First-principles data

clean Ru(0001), C atom (in CH3; bonded to 3 H, and to 3 Ru of the surface) of reacted SiMe3(OEt) (split into C4H11OSi (on Ru) and CH3 (on Ru)), adsorption density 0.99 nm⁻²; RPBE ΔSCF on r²SCAN+rVV10 geometries (remark: not checked against measurements; other products may be lower); core-level C 1s binding-energy shift (relative to C bonded to 3 H and Si in gaseous SiMe3(OEt), after adding the adsorbate-free surface's work function) -0.68 eV
α-cristobalite SiO2 (101) with silanol number αOH = 4.9 nm⁻² (single silanols), C atom (in C6H14O3V; bonded to H, O and 2 C; one of 2 alike) of the adsorbed product of the step O-H* + VO(OiPr)3 → O-VO(OiPr)2* + iPrOH, adsorption density 0.61 nm⁻²; PBEsol ΔSCF on r²SCAN+rVV10 geometries (remark: not checked against measurements; the product may have lower forms); core-level C 1s binding-energy shift (relative to C bonded to H, O and 2 C in gaseous VO(OiPr)3) 0.19 eV
clean m-HfO2(001), C atom (in C2H3O; bonded to O and C, and to O of the surface) of reacted acetic acid (split into C2H3O (on Hf and O) and OH (on Hf)), adsorption density 0.95 nm⁻²; PBEsol ΔSCF on r²SCAN+rVV10 geometries (remark: not checked against measurements; the surface is metastable, as it has a lower form; other products may be lower; less sure, as electrons probably drifted into a level that the hole pulls down); core-level C 1s binding-energy shift (relative to C bonded to 2 O and C in gaseous AcOH) -0.42 eV
bare Mo(110), C atom (in CH3OS; bonded to 3 H and S) of reacted MeSO3H (split into CH3OS (on Mo), O (on Mo) and OH (on Mo)), coverage 0.89 per nm²; r²SCAN ΔSCF on r²SCAN+rVV10 geometries (remark: not checked against measurements; other products may be lower); core-level C 1s binding-energy shift (relative to C bonded to 3 H and S in gaseous MeSO3H, after adding the adsorbate-free surface's work function) -2.50 eV; initial-state part of the C 1s shift (relative to C bonded to 3 H and S in gaseous MeSO3H, after adding the adsorbate-free surface's work function) 0.33 eV; final-state (screening) part of the C 1s shift (relative to C bonded to 3 H and S in gaseous MeSO3H, after adding the adsorbate-free surface's work function) -2.83 eV
hydrogen-passivated Si(110) surface with one H per outermost Si atom, C atom (in C3H9Si; bonded to 3 H and Si; one of 3 alike) of the adsorbed product of the step Si-H* + SiMe3(NMe2) → Si-SiMe3* + HNMe2, adsorption density 0.80 nm⁻²; r²SCAN ΔSCF on r²SCAN+rVV10 geometries (remark: not checked against measurements; the product may have lower forms); core-level C 1s binding-energy shift (relative to C bonded to 3 H and Si in gaseous SiMe3(NMe2)) -1.00 eV; initial-state part of the C 1s shift (relative to C bonded to 3 H and Si in gaseous SiMe3(NMe2)) 0.51 eV; final-state (screening) part of the C 1s shift (relative to C bonded to 3 H and Si in gaseous SiMe3(NMe2)) -1.51 eV